compound & space group & case & functional & result \\
\hline
Zn₂₄PbCa₇O₃₂ & P1, no. 1 & no spin & B3LYP & mass density 4.89 g cm⁻³ \\
Ca2WO5 & P21/c & - & r²SCAN+U & mass density 5.55 g cm⁻³; E_hull (compound itself excluded from the hull) 39 meV/atom \\
cadmium orthoborate & Pnnm, no. 58 & no spin & r²SCAN & mass density 5.83 g cm⁻³; E_coh 4.89 eV per atom \\
Mg6ZrS8 & Fm-3m & - & r²SCAN & mass density 2.90 g cm⁻³; E_hull (compound itself excluded from the hull) 18 meV/atom; E_coh 4.31 eV per atom \\